Calculated properties

Crystal, Case, Functional, Remark, Shortest Al-C distance across the interface [Å], Shortest Al-Si distance across the interface [Å], Shortest Ru-C distance across the interface [Å], Shortest Ru-Si distance across the interface [Å]
the coincidence interface of RuAl(110) with Si-terminated 3C-SiC(111), "matched at 13:20 surface cells, rotated by 16.1°, SiC strained by 0.8% and -1.3%", DFT (r2SCAN), an idealized interface, 3.01, 2.57, 2.39, 2.36